Calculated properties

r2SCAN with spin–orbit coupling gives monoclinic Tl2TiBr2Cl4 (space group C2/m, monoclinic) a r2SCAN band gap with spin-orbit coupling of 1.83 eV.
r2SCAN with spin–orbit coupling gives rhombohedral RbAcSeS (space group R3m, rhombohedral) a r2SCAN band gap with spin-orbit coupling of 3.05 eV.
r2SCAN with spin–orbit coupling predicts that triclinic C6H16F6N2OTi (space group P-1, triclinic) has a r2SCAN band gap with spin-orbit coupling of 4.70 eV.
r2SCAN with spin–orbit coupling gives triclinic InGeTaS5 (space group P-1, triclinic) a r2SCAN band gap with spin-orbit coupling of 0.44 eV.